detailed balance with unit sticking on rev-vdW-DF2 predicts that AlH(CH3)2 adsorbed on Al-terminated Ni2Al3(10-11) (remark: this method missed its lab check on binding energies) has a base-10 logarithm of the desorption rate constant in s⁻¹ at 200 °C of -1.6, a base-10 logarithm of the desorption rate constant in s⁻¹ at 300 °C of 1.6 and a base-10 logarithm of the desorption rate constant in s⁻¹ at 400 °C of 3.8.